Calculated properties

Compound & Symmetry & System & Theory & Remark & Result \\
\hline
TeSe$_{5}$ & P1, no. 1 & - & PBE & doubtful: it relaxed to a cell whose proportions differ from the given one's by over 8% & cell volume per atom 30.2 A^3/atom \\
ScGaAl2N4 & P2/m & - & PBEsol & doubtful: it includes the strain energy of another functional's geometry & formation energy referenced to the R$\bar{3}$m phases of ScAlN$_{2}$ and GaAlN$_{2}$ 10.08 meV/atom \\
Sb$_{4}$S$_{3}$Te$_{3}$ & Cm, no. 8 & freestanding sheet, 1-layer-thick film & rev-vdW-DF2 & doubtful: it includes the strain energy of another functional's geometry & formation energy -0.13 eV atom⁻¹ \\
MgSb$_{2}$(001) surface & P2$_{1}$/m, no. 11 & 8.4 Å thick layer & PET-MAD-S 1.6 (machine-learned potential) & - & surface energy per unit area 0.13 J/m^2 \\
Hf2CSi & Pmn21 & (100) surface, 4.8 Å film & PBE & - & workfunction 3.58 eV \\
RuCu$_{2}$Al$_{6}$(10$\bar{1}$0) surface & P$\bar{3}$m1, no. 164 & 7.1 Å thick layer & PBE & - & workfunction 4.28 eV \\
HfZrO$_{4}$ & I4$_{1}$/a, no. 88 & - & PBEsol & - & cell volume per atom 11.0 A^3/atom \\
PdNiSi$_{2}$ & Pmn2$_{1}$, no. 31 & - & PET-OMat-S (machine-learned potential) & - & formation energy -0.45 eV atom⁻¹ \\
ScAlGa$_{2}$N$_{4}$ & R3m, no. 160 & ε$_{biaxial}$ = +0.8%, strain plane (0001) & HSE06 & - & calculated maximum bandgap in the neighbourhood of the Fermi energy 2.446 eV; calculated E$_{LUMO}$ − E$_{HOMO}$ 2.446 eV \\
SnGeSe2 & Pmc21 & sheet, 3 layers & HSEsol & - & calculated smallest direct gap 1.143 eV \\
fcc Ir & Fm-3m & (001) surface, 21.1 Å film & vdW-DF-C09 & - & electronic density of states near the Fermi level (within about 0.2 eV) 0.975 states/eV per atom \\
TiTaGe$_{2}$Si$_{2}$(100) surface & C2, no. 5 & 6.4 Å thick layer & WC & doubtful: it includes the strain energy of another functional's geometry & surface energy per unit area 1.95 J/m^2 \\